First-principles data

Formula  System  Method  Remark  ¹⁷O quadrupolar coupling constant C_Q [MHz]  Quadrupolar asymmetry parameter ηQ
underdense amorphous InGaZnO4 of density 5.24 g/cm³  O atom (of a hydroxyl; neighbours Zn at 2.12 Å (which has 4 O), In at 2.29 Å (5 O), In at 2.60 Å (6 O); H at 0.986 Å; 0.99 Å from the defect) at interstitial H (charge +1; as a hydroxyl; nearest metals Zn at 2.6 Å, Zn at 2.6 Å, In at 2.8 Å, In at 2.9 Å and Ga at 3.2 Å)  LAK on r²SCAN geometries  such values missed their lab check; a learned potential made the glass  -5.28  0.37